In₂Hf₆N in P3̄m1; PBEsol; reflectance R at λ = 589 nm: 52.29 %; index of refraction n for 589 nm light: 3.084; imaginary part of the refractive index at 589 nm: 3.029; index of refraction n for 193 nm light: 1.902; imaginary part of the refractive index at 193 nm: 1.950